Computed values

Calculations on Fe23Zr4Hf9 [C2/m] with r2SCAN meta-GGA yield a net magnetic moment μ of 1.15 μB per atom.

Calculations on Li2Al2SeSCl4 [Cc] with r²SCAN+rVV10 yield a net magnetic moment μ of 0.00 μB per atom.

Calculations on FeSnS3 [Cc] with r2SCAN meta-GGA yield a net magnetic moment μ of 0.00 μB per atom.

With r²SCAN+rVV10, we obtain for K2C7N10 [P1] a net magnetic moment μ of 0.00 μB per atom.

With r2SCAN meta-GGA, we obtain for LiLa2FeO6 [R-3] a net magnetic moment μ of 0.00 μB per atom.

Calculations on TaPbO4 [C2/c] with r²SCAN+rVV10 yield a net magnetic moment μ of 0.00 μB per atom.

With r2SCAN meta-GGA, we obtain for TcUK2O6 [R-3m] a net magnetic moment μ of 0.00 μB per atom.

Calculations on CrCu2Cl5 [Cm] with DFT (PBE) yield a net magnetic moment μ of 0.38 μB per atom.